Task: estimate the r²SCAN+rVV10 result for KNbO3 in its perovskite form ((111) film strained biaxially by +2%, Cm symmetry, apc ≤ bpc ≤ cpc) (remark: not checked against measurements).
Answer: mean polar off-centring of niobium along the a axis 0.129 angstrom, mean Nb polar displacement along the b axis 0.128 angstrom, mean Nb polar displacement ⟨uc⟩ 0.128 angstrom and ionic polarisation using formal charges 30.0 μC cm⁻²